Calculated properties

revPBE+D3 predicts that SnSSe (C2) (remark: doubtful: it includes the strain energy of another functional's geometry) has a formation energy from the elements of -0.43 eV per atom.